DFT results

- InGaZnO₄ with an amorphous structure, O atom (neighbours Ga at 1.95 Å (which has 3 O), Ga at 1.96 Å (5 O), In at 2.06 Å (4 O); 2.37 Å from the defect) at an O vacancy (charge 0; the missing O was bonded to 2 In, 1 Ga and 1 Zn; nearest metals Ga at 1.4 Å, In at 2.0 Å, Zn at 2.5 Å, In at 2.7 Å and Zn at 3.2 Å), broadening = 1 eV, energy calibrated to expt. ZnO peak: r2SCAN with a full core hole (remark: such values missed their lab check; a learned potential made the glass) O K-edge onset energy (σ = 0.25 Mb) 531.49 eV, center of gravity of the O K-edge absorption from 528 to 548 eV 538.72 eV, O K-edge XAS peak position (1st of 3 peaks) 533.4 eV, energy of the 2nd of 3 maxima in the oxygen K-edge X-ray absorption spectrum 537.8 eV, energy of the 3rd of 3 peaks in the O K-edge XAS spectrum 541.0 eV